[r2SCAN meta-GGA] tetragonal SrPt4Ge2 (P42/mnm), neutral germanium vacancy, 28-atom cell, from the pure elements: energy of formation = 1.54 eV